Simulation summary

Q: What does PBE+D3(BJ) give for Bi3Sb3Se2STe6 (space group Cm)?
A: The mean distance from Se to its 6 nearest neighbours is 3.024 Å and the mean distance from S to its 6 nearest neighbours is 2.980 Å.